Computed values

DFT-r2SCAN run on cubic HfRhPdSn [F4̄3m], (110) surface plane, thickness t = 9.2 Å finished: mean nearest-neighbour distance = 2.699 Å, slab thickness d between the centres of the outermost atoms = 7.115 Å, minimum distance between any two atoms = 2.630 Å
DFT-r2SCAN run on hexagonal AuGa [P6₃/mmc], (112̄0) surface plane, thickness t = 7.7 Å finished: mean nearest-neighbour distance = 2.601 Å, slab thickness d between the centres of the outermost atoms = 5.655 Å, minimum distance between any two atoms = 2.593 Å
DFT-PBEsol run on MoRu₂, (0001)-oriented slab, approximately 13 Å thick, with Fe on the outermost Ru sites finished: mean nearest-neighbour distance = 2.663 Å, thickness excluding van der Waals radii = 10.76 Å, nearest-neighbor distance between a substituted site and the rest of the film = 2.668 Å
DFT-r2SCAN run on hexagonal Ta₂PdAl₃ [P6₃/mmc], (101̄0) surface plane, thickness t = 8.9 Å finished: mean nearest-neighbour distance = 2.602 Å, slab thickness d between the centres of the outermost atoms = 7.798 Å, minimum distance between any two atoms = 2.400 Å
DFT-r2SCAN run on tetragonal ThPt₂B₂C [I4/mmm], (100) surface plane, thickness t = 3.8 Å finished: mean nearest-neighbour distance = 1.876 Å, slab thickness d between the centres of the outermost atoms = 2.183 Å, minimum distance between any two atoms = 1.520 Å
DFT-r2SCAN run on orthorhombic HgZn₄S₄Se [Imm2], (100) surface plane, thickness t = 7.8 Å finished: mean nearest-neighbour distance = 2.319 Å, slab thickness d between the centres of the outermost atoms = 6.505 Å, minimum distance between any two atoms = 2.273 Å
DFT-r2SCAN run on Sc4AsSe4 [I4/m], (110) surface, 6.0 Å film finished: mean nearest-neighbour distance = 2.602 Å, slab thickness d between the centres of the outermost atoms = 5.592 Å, minimum distance between any two atoms = 2.568 Å
DFT-HSE06 run on monoclinic Ga₂Si₂O₇ [P2₁/c], (010) surface plane, thickness t = 4.7 Å finished: mean nearest-neighbour distance = 1.703 Å, slab thickness d between the centres of the outermost atoms = 3.767 Å, minimum distance between any two atoms = 1.631 Å
r2SCAN+D3(BJ) run on Ta2AgF12 [P-1], sheet, 1 layer finished: mean nearest-neighbour distance = 1.919 Å, thickness excluding van der Waals radii = 7.763 Å, a-axis length = 5.013 Å, b = 5.465 Å
DFT-r2SCAN run on orthorhombic HfB (hafnium monoboride) [Cmcm], (001) surface plane, thickness t = 11.2 Å finished: mean nearest-neighbour distance = 2.137 Å, slab thickness d between the centres of the outermost atoms = 9.778 Å, minimum distance between any two atoms = 1.778 Å
DFT-r2SCAN run on tetragonal MgLaPt [P4/nmm], (100) surface plane, thickness t = 10.5 Å finished: mean nearest-neighbour distance = 2.849 Å, slab thickness d between the centres of the outermost atoms = 8.958 Å, minimum distance between any two atoms = 2.689 Å
DFT-r2SCAN run on tetragonal HfPdNi [I4mm], (110) surface plane, thickness t = 9.3 Å finished: mean nearest-neighbour distance = 2.562 Å, slab thickness d between the centres of the outermost atoms = 6.922 Å, minimum distance between any two atoms = 2.517 Å
r2SCAN+D3(BJ) run on WMo2SnS8 [Pm], sheet, 1 layer finished: mean nearest-neighbour distance = 2.425 Å, thickness excluding van der Waals radii = 3.142 Å, a-axis length = 3.258 Å, b = 11.60 Å
DFT-r2SCAN run on RuCo2Ni [P-6m2], (11-20) surface, 6.4 Å film finished: mean nearest-neighbour distance = 2.413 Å, slab thickness d between the centres of the outermost atoms = 5.165 Å, minimum distance between any two atoms = 2.355 Å
DFT-r2SCAN run on tetragonal CaZn₃Al [I4mm], (100) surface plane, thickness t = 10.4 Å finished: mean nearest-neighbour distance = 2.634 Å, slab thickness d between the centres of the outermost atoms = 9.066 Å, minimum distance between any two atoms = 2.462 Å
r2SCAN+D3(BJ) run on monoclinic TiMoS₄ [Cm], 2D sheet, 2-layer slab finished: mean nearest-neighbour distance = 2.403 Å, thickness excluding van der Waals radii = 9.185 Å, avg. interlayer spacing = 6.050 Å